First-principles data

Crystal & Symmetry & Case & Method & Remark & Result \\
\hline
H2S on an otherwise clean Ru(0001) surface & - & adsorbed without dissociation, 0.99/nm² & r2SCAN+rVV10 & at best metastable, as a reacted form is lower in r2SCAN+rVV10 & net Bader charge of the adsorbate -0.03 e; change in surface work function due to the adsorbate -0.76 eV \\
amorphous Ga-Zn oxide (Ga:Zn = 1:5) & - & O atom (bonded to 4 Zn; 2.83 Å from the defect) at an O vacancy (charge +2; the missing O was bonded to 4 Zn; nearest metals Zn at 1.9 Å, Zn at 2.4 Å, Zn at 2.7 Å, Zn at 2.8 Å and Ga at 3.1 Å) & r2SCAN meta-GGA & not checked against measurements; a learned potential made the glass; includes a lasting rearrangement of the glass; without the cell's charged background, about 0.2 eV higher per unit of positive charge; with the core hole its sign may differ & initial-state ΔBE(O 1s) vs. the O mean in the defect-free film -0.25 eV; initial-state contribution to the O 1s binding energy shift, referenced to the same atom with no defect present -0.21 eV \\
V_O in a-Ga-Zn-O (Ga:Zn = 2:1) & - & realization no. 3 of the 168-atom cell, electron chemical potential at the CBM, atomic reference ½O2 & r2SCAN meta-GGA & a learned potential made the glass; not checked against measurements & lowest defect formation energy over all sites, charge state +2 2.79 eV; lowest defect formation energy over all sites, charge state 0 3.12 eV \\
isolated Al⁰–In⁰ atom pair & - & state: lowest found, energy reference: free atoms & scalar-relativistic r2SCAN & not checked against measurements & interatomic potential energy U(r) at r = 0.5 Å 1201.0 eV; interatomic potential energy U(r) at r = 0.6 Å 692.8 eV; interatomic potential energy U(r) at r = 0.7 Å 429.2 eV; interatomic potential energy U(r) at r = 0.8 Å 273.9 eV; interatomic potential energy U(r) at r = 0.9 Å 170.2 eV; interatomic potential energy U(r) at r = 1 Å 106.7 eV \\
delta-Ga3Ni5 & - & r2SCAN-relaxed structure, c < a < b & PBEsol + Boltzmann transport with a constant mean free path & the same calculation in r2SCAN missed its lab check & n_H(295 K) from the magnitude of the mean Hall coefficient 3.11 ×10²² cm⁻³; 295 K Hall mobility per nm of MFP 1.56 cm2/V·s \\
Y2Si2O7 glass & - & reaction Si-O + H2O → Si-OH + H-O of one molecule with one Si-O bond, attack at Si with 4 O nearest neighbors, breaking a typical 1.66 Å bond to O, which has 1 Si and 2 Y neighbors and bond angles of 99° and 126° with that bond & transition-state theory on r2SCAN+rVV10 & not checked against measurements; a learned potential made the glass; other bonds change too; may be several orders of magnitude too high; the search is unsure in glasses with a metal; rough, as the saddle's unstable mode wasn't resolved; a higher saddle may lie on the way; no tunnelling or back reaction & decadic logarithm of the rate in s⁻¹, normalised per bond, with the dissolved molecules in equilibrium with 1 bar of gas at 25 °C -16.9 \\
gas-phase dissociative ionization e⁻ + Al(MeCp)Me2 → AlMe2⁺ + MeCp + 2 e⁻ & - & - & PBE0-D3(BJ)//ωB97X-D3(BJ) & not checked against measurements & thermochemical reaction threshold ΔE(0 K) 9.45 eV \\
gaseous Htfac⁻ & - & doublet, anion of: trifluoroacetylacetone (enol) & ωB97X-D3(BJ) & - & Hirshfeld charge of the CH3 group -0.05 e; q_Hirshfeld of the O atom not bonded to H -0.37 e; lowest Hirshfeld spin population on a single F atom 0.01; highest fluorine atomic spin population (Hirshfeld) 0.03; lowest Hirshfeld spin population on one C atom that bears no H 0.07; highest Hirshfeld spin population on one C atom that bears no H 0.35 \\
zinc blende Ge0.5Si0.5 & - & Gd_Si & G₀W₀@r2SCAN + r2SCAN relaxation energies & not converged with the cell's size; a charge may not be stable; not checked against measurements; 4f levels left out & E(0/+) - E_VBM 0.42 eV; E(-/0) - E_VBM 0.50 eV \\
amorphous In-Ga-Zn-O (In:Ga:Zn = 1:4:1) & - & Ga atom (bonded to 4 O; 3.65 Å from the defect) at an O vacancy holding one H (charge +1; as H on metal; the missing O was bonded to 1 In and 2 Ga; nearest metals Ga at 1.7 Å, Ga at 1.9 Å, In at 2.2 Å, Ga at 3.4 Å and In at 3.4 Å) & r2SCAN meta-GGA & such values missed their lab check; a learned potential made the glass & NQCC C_Q for Ga-71 13.1 MHz; EFG asymmetry parameter η 0.75 \\
clean TiN(100) & - & reaction Ru(EtCp)2 → C14H17Ru* + H* (by C-H scission, on the surface's metal atoms; Ru(EtCp)2 = bis(ethylcyclopentadienyl)ruthenium) at a full inhibitor layer of acetylacetone (enol) (bound by Hacac → C5H7O2* + ½ H2; 3.4 per nm²), less one molecule per cell,, surface cell area 1.78 nm², p = 10 Pa & transition-state theory on rev-vdW-DF2//r2SCAN+rVV10 & not checked against measurements; a product has no bond to the surface, and might desorb; assumes that the H is carried off; its electronic state is in doubt; with estimated vibrations & log10 of the site-normalized net reaction rate in s⁻¹ at 150 °C, with competing channels neglected -19.0; log10 of the site-normalized net reaction rate in s⁻¹ at 250 °C, with competing channels neglected -15.5; log10 of the site-normalized net reaction rate in s⁻¹ at 350 °C, with competing channels neglected -13.2 \\
a-SiOₓ (x = 1.5, Si44O66 model) & - & reaction Si-O + HF → Si-F + H-O of one molecule with one Si-O bond, at one 1.63 Å bond picked as typical, with the attacked Si bonded to 3 O and 1 Si, and the leaving O to 2 Si at an angle of 137° to the bond, in the product & r2SCAN+rVV10 & the glass is a bond-switching model & r(Si_attacked–O_leaving) 2.61 Å; interatomic distance from the attacked Si center to the F of the reacting molecule 1.62 Å; distance between the F of the molecule and the transferred H 3.18 Å; distance between the leaving-group oxygen and the transferring hydrogen 0.98 Å \\
transition state of the gas-phase protolysis Pt(CH3)3Cp + HCl → Pt(CH3)2CpCl + CH4 & - & elementary reaction 1 of 2 in the spin-singlet route & ωB97X-D3(BJ) & - & imaginary-mode wavenumber (magnitude) 379 cm^-1; length of the additional Pt-H bond between the two reactants 1.90 Å; MBO of the extra Pt–H bond between the two reactants 0.16; Hirshfeld fragment charge (first reactant) 0.50 e \\
substrate-free ZrO2 film 8 cation layers thick, cut parallel to the (100) plane of the tetragonal P42/nmc crystal & - & indices based on a 3.6 × 3.6 × 5.2 Å unit cell, 1×2 in-plane supercell, no adsorbates & r2SCAN+rVV10 & not checked against measurements; it may have no barrier to the lower form; only metastable & E_surf (mean of both faces) 1.80 J/m2; E − E(bulk monoclinic P21/c) 587.6 meV per cation; excess energy over the most stable geometry identified for the same slab 65 meV per cation; magnitude of the vacuum-level step across the film 0.41 eV \\
otherwise H-terminated Ge(110) & - & band of the Si-Si stretch of SiH3 bonded to Si (mixed with the Ge-Si stretch of SiH2 bonded to Ge and Si; one mode per cell) at the reacting site after the step Si2H6(g) → Si2H5* + H* (at two bonded surface atoms (bare Ge and bare Ge)), supercell cross-section 1.4 nm² & GGA-PBEsol & the product may have lower forms & harmonic frequency 434 cm^-1 \\
Mo (110), bare & - & MoOF4 adsorbed on a full inhibitor layer of butanethiol (bound by BuSH → C4H9S* + ½ H2; 5.9 per nm²), less one molecule per cell,, surface cell area 1.54 nm², p = 10 Pa & transition-state theory on optB88-vdW//r2SCAN+rVV10 & not checked against measurements; it binds more strongly between the inhibitors; the adsorbed precursor is ionized, so this holds only at about one per cell; with estimated vibrations & base-10 logarithm of the equilibrium fractional coverage of the intact adsorbate at 400 °C, without reactions -2.2 \\
single copper atom on free-standing graphene with a divacancy whose 4 rim atoms alternate N, O, N, ... & - & - & rev-vdW-DF2 on r2SCAN+rVV10 geometries & the same calculation in r2SCAN+rVV10 missed its lab check & adsorption energy at the most stable site, relative to the isolated atom (positive = bound) 2.49 eV; saddle-point energy for passing through, measured from the free-atom limit -2.45 eV; energy of the lowest-energy site referenced to the adatom on the pristine sheet -2.11 eV; energy at the through-sheet saddle point with respect to an adatom on the defect-free sheet -2.06 eV \\
gaseous MoH(CO)3 & - & name: tricarbonylhydridomolybdenum & ωB97M-V//ωB97X-D3(BJ) & - & E(cation, optimized) − E(cation, neutral geometry) -1.07 eV; energy change of the anion on relaxation from the neutral geometry -0.62 eV \\
gas-phase reaction Hf(CH3O)3Cp + Si(NH2)4 → Hf(NHSi(NH2)3)(CH3O)2Cp + CH3OH & - & second reactant: a molecular model of an amino group; surface modeled: silicon nitride & transition-state theory with Eckart tunneling on PW6B95-D3(BJ)//ωB97X-D3(BJ) & not checked against measurements; another of the model's groups binds in the highest saddle, which may lie too low; overstated, as the saddle lies below the reactants & log₁₀ of the rate coefficient in cm³ molecule⁻¹ s⁻¹ at 100 °C in the high-pressure limit -17.5; log₁₀ of the rate coefficient in cm³ molecule⁻¹ s⁻¹ at 200 °C in the high-pressure limit -17.4; log₁₀ of the rate coefficient in cm³ molecule⁻¹ s⁻¹ at 300 °C in the high-pressure limit -17.2; log₁₀ of the rate coefficient in cm³ molecule⁻¹ s⁻¹ at 400 °C in the high-pressure limit -17.1 \\
Rh & Fm-3m & in compression along [111], other stresses relaxed & GGA-PBEsol & past the first instability in r2SCAN & compressive load per unit instantaneous area at 12% axial shortening 73.5 GPa; compressive load per unit instantaneous area at 14% axial shortening 81.2 GPa; compressive load per unit instantaneous area at 15.1% axial shortening 81.9 GPa; compressive load per unit instantaneous area at 16% axial shortening 81.8 GPa; compressive load per unit instantaneous area at 16.5% axial shortening 79.5 GPa; compressive load per unit instantaneous area at 17% axial shortening 77.2 GPa \\
free-standing (001) nanosheet of β-Ga2O3 (C2/m) containing 6 layers of cations & - & indexed on a 12.2 × 3.0 × 5.8 Å cell, 2×1 cell, with 1 × (O replaced by 2 F) on each face per 37 Å² cell & PBEsol on r2SCAN+rVV10 geometries & not checked against measurements & E_surf (mean of both faces, relative to the crystal and free HF and H2O at 0 K) 0.69 J/m2; energy relative to the bulk β (C2/m) phase and free HF and H2O at 0 K 133.2 meV per cation; ΔE_rxn per O exchanged for 2 F (clean-slab reference, HF consumed, H2O formed, negative if favored) -1.697 eV; magnitude of the vacuum-level step across the film 0.00 eV \\
a-HfO2 on a-InGa3Zn2O8 & - & Zn atom (bonded to 4 O at 1.99 to 2.02 Å; 1.0 Å into the amorphous InGa3Zn2O8 from the interface) in a stack & HSE06 ΔSCF & atoms' shifts narrowly missed their lab check; one small model of the interface & Zn 2p BE shift (reference: mean peak position inside the amorphous InGa3Zn2O8 film) 0.08 eV \\
wurtzite gallium mononitride & P6_3mc, #186 & Rh_Ga, spin magnetic moments of 2 and 3 μB in charge states 0 and -1, respectively & DD-r2SCAN & such values missed their lab check & reorganization energy in charge state 0, from the optimized geometry of charge state -1 0.64 eV; S_HR in charge state 0, from the geometry of charge state -1 12; effective mode energy in charge state 0, one-dimensional 0/-1 configuration coordinate 46 meV; reorganization energy in charge state -1, from the optimized geometry of charge state 0 0.67 eV; S_HR in charge state -1, from the geometry of charge state 0 13; effective mode energy in charge state -1, one-dimensional 0/-1 configuration coordinate 45 meV \\
gas-phase abstraction Ru(PhEt)(chd) + OH → Ru(cyclo[CH2CHCHCHCHCH])(PhEt) + H2O & - & PhEt: ethylbenzene, chd: 1,3-cyclohexadiene & transition-state theory with Eckart tunneling on ωB97M-V//ωB97X-D3(BJ) & not checked against measurements; in ωB97M-V at 300 °C it's limited by collisions, so only an upper bound; part of the path wasn't followed, so the barrier may be higher; overstated, as the saddle lies below the reactants & log10 of the ratio of reaction rate to collision rate at 100 °C in the high-pressure limit 0.0; log10 of the ratio of reaction rate to collision rate at 200 °C in the high-pressure limit 0.0; log10 of the ratio of reaction rate to collision rate at 300 °C in the high-pressure limit -0.1; log10 of the ratio of reaction rate to collision rate at 400 °C in the high-pressure limit -0.3 \\
gaseous InCl3(NCMe)⁻ & - & doublet, in loosely held pieces, anion of: (acetonitrile)trichloroindium & ωB97X-D3(BJ) & - & net atomic charge of indium in the Hirshfeld scheme 0.28 e; net charge on each Cl atom from Hirshfeld population analysis -0.39 e; Hirshfeld N_α − N_β for the In atom 0.69; per-atom Cl Hirshfeld spin population 0.10 \\
one N atom replacing one O atom in amorphous In-Ga-Zn oxide (In:Ga:Zn atomic ratio 3:1:1) & - & on a threefold-coordinated O site with In neighbors at 2.09, 2.12 and 2.15 Å in the pristine host & HSE06 (relaxed in HSE06) & a learned potential made the glass; not checked against measurements, and a related check on crystals missed; one site in one model & reaction energy for filling the oxygen vacancy with ½N2 (charge state +2 → -1, Fermi level at the CBM, negative if favorable) 1.83 eV \\
pseudomorphic tungsten on palladium (111) & - & - & GGA-PBEsol & the same calculation in r2SCAN+rVV10 missed its lab check on wetting & wetting energy per atom for monolayer 1 (relative to unstrained bulk metal, negative if wetting is favorable) 0.66 eV; film growth energy per atom for monolayer 2, referenced to the relaxed bulk metal 0.30 eV; film growth energy per atom for monolayer 3, referenced to the relaxed bulk metal 0.42 eV; Δγ = (E_ML/sub − E_sub − N E_bulk)/A 1.62 J/m2; monolayer binding energy per adatom, relative to atoms in vacuum, for the first ML (> 0 if bound) 8.49 eV; energy of the substrate-capped first monolayer relative to the uncapped overlayer, per film atom -0.92 eV \\
SiH3SiH2SiH2–NiSi(010) adsorption system (nickel/silicon surface termination, Miller indices in the b < a < c setting) & - & - & rev-vdW-DF2 & this method missed its lab check & E_form using SiH4 gas and H2 gas as references -1.61 eV \\
interstitial oxygen just below the aluminum-terminated (001) surface of θ-phase CuAl2 & - & 9.6 O/nm² adlayer (7 per cell), weakest-bound atom placed in its most stable position at most 2.15 Å beneath the surface, all others adsorbed & rev-vdW-DF2 & the layer reconstructs the surface, and other reconstructions may be lower; a host atom moved far off its site & O height above the topmost atoms of the clean surface -0.89 Å; O–Al nearest-neighbour distance 1.83 Å; nearest-neighbor O–O distance between this atom and the rest of the layer 2.68 Å; Bader charge on O -1.73 e \\
fluorinated α-Al2O3(0001), with 15.3 F per nm² & - & ligand transfer F* + Si(CH3)4 → CH3* + SiF(CH3)3, which hands CH3 to a top Al atom (originally bonded to 3 O and 3 F), 1.37 nm² cell & transition-state theory on r2SCAN+rVV10 & this method missed its lab check on barriers; a surface atom is also pulled from its site & log10 of the rate constant (s⁻¹) from the adsorbed state at 150 °C -26.9; log10 of the rate constant (s⁻¹) from the adsorbed state at 250 °C -19.1; log10 of the rate constant (s⁻¹) from the adsorbed state at 350 °C -13.9 \\
a free-standing (101) film of 5 cation layers cut from tetragonal (P42/nmc) Hf0.5Zr0.5O2 & - & indexed on a 3.6 × 3.6 × 5.2 Å cell, Hf and Zr in alternate planes, with 4 × (O replaced by NH) on each face per 45 Å² cell & one-shot HSE06 on r2SCAN+rVV10 orbitals and geometries & not checked against measurements; sensitive to the arrangement of H; the k-mesh can miss a band edge & ionization energy of the surface with the higher vacuum level 5.47 eV; ionization potential (IP) at the face with the lower vacuum level 5.40 eV; higher-vacuum-level-side electron affinity 0.85 eV; E_EA on the low-vacuum-level side of the slab 0.79 eV; calculated VBM–CBM gap (counting any surface states) 4.61 eV \\
amorphous SiO2 surface with an OH density of 4.1 nm⁻² & - & reaction O-H* + MoCl5 → O-MoCl4* + HCl at a full inhibitor layer of dichlorodimethylsilane (bound by SiMe2Cl2 + H* → SiC2H6Cl* + HCl; 2.8 per nm²), less one molecule per cell,, surface cell area 1.45 nm², p = 10 Pa & transition-state theory on optB88-vdW//r2SCAN+rVV10 & not checked against measurements; one patch of a glass that a learned potential made; the slab has a lower form; with estimated vibrations & Arrhenius activation energy of the reaction from the adsorbed state at 400 °C 0.80 eV; log k (base 10, k in s⁻¹) for the surface reaction from the adsorbed state at 400 °C 5.6; log10(k_rev/s⁻¹) at 400 °C 6.4; Arrhenius activation energy for desorption of the gaseous product at 400 °C 0.22 eV; log10[k_des(product) (s⁻¹)] at 400 °C 12.7; log10 γ (γ = reaction probability per collision) at 400 °C -5.6 \\